compound; symmetry; case; theory; remark; result
(111) L12 AgPt3 surface; Pm-3m; 9.1 Å slab; WC; -; density of states within about 0.2 eV of the Fermi level 0.857 states/eV per atom
(110) NbCo2Al surface; P4/mmm; 3.9 Å slab; DFT-PBEsol; -; density of states within about 0.2 eV of the Fermi level 0.996 states/eV per atom
(11-20) Ru3Cu surface; P-6m2; 8.1 Å slab; DFT-PBEsol; -; density of states within about 0.2 eV of the Fermi level 1.190 states/eV per atom
(100) LaNi2Ge2 surface; I4/mmm; 4.2 Å slab; DFT (LDA); -; density of states within about 0.2 eV of the Fermi level 0.898 states/eV per atom
(100) TiNbO4 surface; I-4m2; 3.9 Å slab; DFT-r2SCAN; -; "density of states within about 0.2 eV of the Fermi level 0.401 states/eV per atom; largest spin moment on one atom 0.001 μB; spin polarisation near the Fermi level 22.83 %"
(001) cobalt surface; Fm-3m; 8.7 Å slab; DFT (LDA); -; "density of states within about 0.2 eV of the Fermi level 1.278 states/eV per atom; spin polarisation near the Fermi level -71.67 %; largest spin moment on one atom 1.789 μB"
(001) MnP-type vanadium arsenide surface; Pnma; 6.3 Å slab; DFT-PBE; -; density of states within about 0.2 eV of the Fermi level 0.850 states/eV per atom
(11-20) CoAg surface; P-6m2; 5.3 Å slab; DFT-PBE; -; "density of states within about 0.2 eV of the Fermi level 1.028 states/eV per atom; largest spin moment on one atom 1.839 μB"
Li2RhGa; F-43m; -; DFT-PBE; -; "density of states within about 0.2 eV of the Fermi level 0.330 states/eV per atom; mean Fermi velocity 7.808 10⁵ m/s"
Au; Fm-3m; -; DFT-PBEsol; -; "density of states within about 0.2 eV of the Fermi level 0.285 states/eV per atom; mean Fermi velocity 13.39 10⁵ m/s"
WVO4; Cmmm; -; DFT-r2SCAN; not the ground state; "density of states within about 0.2 eV of the Fermi level 0.247 states/eV per atom; spin polarisation near the Fermi level 68.51 %; largest spin moment on one atom 1.350 μB"
niobium monocarbide; -; (0001)-oriented slab, approximately 9 Å thick, with Al on the outermost Nb sites; DFT-PBE; -; density of states within about 0.2 eV of the Fermi level 0.275 states/eV per atom